{"formula": "Mg6RhIr", "sg": "Pmm2", "case": "193Ir Mössbauer parameters", "xc": "r²SCAN", "isomer shift against Ir metal (Ir) [mm/s]": 0.59}
{"formula": "NiIrB", "sg": "Fdd2", "case": "193Ir Mössbauer parameters", "xc": "r²SCAN", "isomer shift against Ir metal (Ir) [mm/s]": 0.24}
{"formula": "IrGa3", "sg": "Cmcm", "case": "193Ir Mössbauer parameters", "xc": "r²SCAN", "isomer shift against Ir metal (Ir) [mm/s]": -0.12}
{"formula": "CaTiIr2Ge", "sg": "I-4m2", "case": "193Ir Mössbauer parameters", "xc": "r²SCAN", "isomer shift against Ir metal (Ir) [mm/s]": 1.77}
{"formula": "K2LuIrO6", "sg": "Fm-3m", "case": "193Ir Mössbauer parameters", "xc": "r²SCAN", "isomer shift against Ir metal (Ir) [mm/s]": 1.54}
{"formula": "CaIrCu", "sg": "Imma", "case": "193Ir Mössbauer parameters", "xc": "r²SCAN", "isomer shift against Ir metal (Ir) [mm/s]": 1.23}
{"formula": "HgIrBr6", "sg": "C2/m", "case": "193Ir Mössbauer spectrum", "xc": "r2SCAN+rVV10", "isomer shift against Ir metal (Ir) [mm/s]": -1.20}
{"formula": "SrIr2Sn2", "sg": "I4/mmm", "case": "193Ir Mössbauer parameters", "xc": "r²SCAN", "isomer shift against Ir metal (Ir) [mm/s]": -1.09}
{"formula": "LaIrAl4Si2", "sg": "P4/mmm", "case": "193Ir Mössbauer parameters", "xc": "r²SCAN", "isomer shift against Ir metal (Ir) [mm/s]": 0.98}
{"formula": "Y3IrAg", "sg": "Fmmm", "case": "193Ir Mössbauer parameters", "xc": "r²SCAN", "isomer shift against Ir metal (Ir) [mm/s]": 2.03}
{"formula": "Mn4CoIrSi2", "sg": "P-4m2", "case": "193Ir Mössbauer spectrum", "xc": "r²SCAN", "isomer shift against Ir metal (Ir) [mm/s]": 0.15}
{"formula": "V4Cr3Ir", "sg": "P4/mmm", "case": "193Ir Mössbauer parameters", "xc": "r²SCAN", "isomer shift against Ir metal (Ir) [mm/s]": 2.14}
{"formula": "Zr5Ir", "sg": "C2/m", "case": "193Ir Mössbauer parameters", "xc": "r²SCAN", "isomer shift against Ir metal (Ir) [mm/s]": 1.75}
{"formula": "SrIrCuGa", "sg": "R3m", "case": "193Ir Mössbauer spectrum", "xc": "r²SCAN", "isomer shift against Ir metal (Ir) [mm/s]": 0.70}
{"formula": "TiCo3Ir2Al2", "sg": "P-4m2", "case": "193Ir Mössbauer parameters", "xc": "r²SCAN", "isomer shift against Ir metal (Ir) [mm/s]": 1.07}
{"formula": "KIrCl2F4", "sg": "P42/mcm", "case": "193Ir Mössbauer parameters", "xc": "r²SCAN", "isomer shift against Ir metal (Ir) [mm/s]": -0.25}
{"formula": "Fe2Rh5Ir2", "sg": "P-1", "case": "193Ir Mössbauer parameters", "xc": "r²SCAN", "isomer shift against Ir metal (Ir) [mm/s]": 0.70}
{"formula": "Na4Pd3IrO8", "sg": "C2/m", "case": "193Ir Mössbauer spectrum", "xc": "r²SCAN", "isomer shift against Ir metal (Ir) [mm/s]": -0.71}
{"formula": "Ba2IrBiN", "sg": "P4/mmm", "case": "193Ir Mössbauer parameters", "xc": "r2SCAN+rVV10", "isomer shift against Ir metal (Ir) [mm/s]": 1.98}
{"formula": "NiRh9Ir2", "sg": "P4/mmm", "case": "193Ir Mössbauer spectrum", "xc": "r²SCAN", "isomer shift against Ir metal (Ir) [mm/s]": 0.71}
{"formula": "V5Cr4Ir", "sg": "P4/mmm", "case": "193Ir Mössbauer parameters", "xc": "r²SCAN", "isomer shift against Ir metal (Ir) [mm/s]": 1.29}
{"formula": "YRhIr2B", "sg": "P4/mmm", "case": "193Ir Mössbauer parameters", "xc": "r²SCAN", "isomer shift against Ir metal (Ir) [mm/s]": -0.17}
{"formula": "Fe4Ir2InSi", "sg": "P-4m2", "case": "193Ir Mössbauer parameters", "xc": "r²SCAN", "isomer shift against Ir metal (Ir) [mm/s]": 0.15}
{"formula": "Y3IrAu2In3", "sg": "P-62m", "case": "193Ir Mössbauer spectrum", "xc": "r²SCAN", "isomer shift against Ir metal (Ir) [mm/s]": 0.34}
{"formula": "Sc5Co4Ir", "sg": "P4/mmm", "case": "193Ir Mössbauer spectrum", "xc": "r²SCAN", "isomer shift against Ir metal (Ir) [mm/s]": 1.26}
{"formula": "RhIrGa2", "sg": "P4/mmm", "case": "193Ir Mössbauer spectrum", "xc": "r²SCAN", "isomer shift against Ir metal (Ir) [mm/s]": -1.26}
{"formula": "LaIrAl4", "sg": "Cmcm", "case": "193Ir Mössbauer parameters", "xc": "r²SCAN", "isomer shift against Ir metal (Ir) [mm/s]": 1.14}
{"formula": "Co8IrS8", "sg": "Fm-3m", "case": "193Ir Mössbauer parameters", "xc": "r²SCAN", "isomer shift against Ir metal (Ir) [mm/s]": -1.06}
{"formula": "Rh4IrPt5", "sg": "P-1", "case": "193Ir Mössbauer parameters", "xc": "r²SCAN", "isomer shift against Ir metal (Ir) [mm/s]": 0.11}
{"formula": "Ti2Fe2RuIrAl2", "sg": "P-4m2", "case": "193Ir Mössbauer parameters", "xc": "r²SCAN", "isomer shift against Ir metal (Ir) [mm/s]": 0.94}
{"formula": "LaRhIrSb2", "sg": "P4/nmm", "case": "193Ir Mössbauer parameters", "xc": "r²SCAN", "isomer shift against Ir metal (Ir) [mm/s]": -0.01}
{"formula": "Y3Sc3IrGe2", "sg": "Amm2", "case": "193Ir Mössbauer parameters", "xc": "r²SCAN", "isomer shift against Ir metal (Ir) [mm/s]": 2.29}